DFT results

Q: What does PBEsol+DMFT give for IrCo2Fe13 [#123]?
A: The highest long-lived on-site d-electron moment in the paramagnetic (PM) phase is 2.184 μB and the largest instantaneous d-shell magnetic moment is 2.553 μB.